Calculated properties

Compound & Case & Method & Remark & Electron affinity (EA) [eV] \\
\hline
ScInNb2S4Se4 & sheet, +4% biaxial strain in its plane & rVV10 & doubtful & 5.55 \\
Sb$_{3}$GaSe$_{4}$Te$_{2}$ & two-dimensional (2D) nanosheet & GGA-PBEsol & doubtful & 4.67 \\
Sb2Se3 & sheet & r²SCAN & - & 4.41 \\
Hf3Zr2S10 & sheet, +0.5% uniaxial strain along a shortest lattice vector & GGA-PBEsol & - & 5.28 \\
ordered InSe$_{0.5}$S$_{0.5}$ & two-dimensional (2D) nanosheet, +2% uniaxial strain in its plane, at right angles to a shortest lattice vector & PBE0@PBE & - & 3.83 \\
Mo$_{2}$WS$_{4}$TeSe & two-dimensional (2D) nanosheet, -3% biaxial strain in its plane & LAK & doubtful & 3.43 \\
SnHgBi$_{4}$Te$_{8}$ & freestanding sheet & r²SCAN & doubtful & 5.02 \\
AsSbSTe$_{2}$ & two-dimensional (2D) nanosheet & DFT-LDA & doubtful & 5.07 \\
PtSe2 & sheet, +2.4% biaxial strain in its plane & revPBE & - & 4.48 \\
SnHfS$_{4}$ & two-dimensional (2D) nanosheet & GGA-PBEsol & - & 6.26 \\
ordered InTe$_{0.5}$Se$_{0.5}$ & two-dimensional (2D) nanosheet, +2% uniaxial strain in its plane, at right angles to a shortest lattice vector, other dimensions held & r²SCAN & doubtful & 4.19 \\
WSSe & sheet, +0.8% biaxial strain in its plane & HSE06@PBE & doubtful & 3.93 \\
LaCl$_{3}$ & two-dimensional (2D) nanosheet & HSE & - & 2.56 \\
GeBi$_{2}$Te$_{4}$ & two-dimensional (2D) nanosheet & r²SCAN & doubtful & 4.16 \\
InSbTe3 & sheet, -3% biaxial strain in its plane & r²SCAN & - & 4.85 \\
Bi$_{3}$SbTe$_{6}$ & two-dimensional (2D) nanosheet, -1.5% biaxial strain in its plane & PBE+D3(BJ) & doubtful & 3.29 \\